DFT results

When Sc8AsPBi6 (Immm) (+1% biaxial strain in the (100) plane) is calculated with DFT (PBEsol), the volume is 24.6 Å³ per atom.
We ran r2SCAN meta-GGA on C6H6GaIO2 (P-1) (remark: doubtful) and found that its hole mass (harmonic mean over directions) is 3.152 m_e.